Computed values

CuAl₂/InGaP₂(001) / DFT-r2SCAN / interface energy 0.51 J/m²
Ni₃B/4H-SiC(0001̄) / DFT-r2SCAN / interface energy 1.33 J/m²
Ti3Rh5 on AlGaN2(0001) / DFT-r2SCAN / interface energy 1.83 J/m²
Pt₃Pb/InP(001) / DFT-r2SCAN / interface energy -0.71 J/m²
YGa/ZnO(101̄0) / DFT-r2SCAN / interface energy -1.44 J/m²
Cr/ZnTe(001) / DFT-r2SCAN / interface energy 2.08 J/m²
Ta₂Ni/GaAs(001) / DFT-r2SCAN / interface energy 0.77 J/m²
Sm/AlGaAs₂(110) / DFT-r2SCAN / interface energy -2.88 J/m²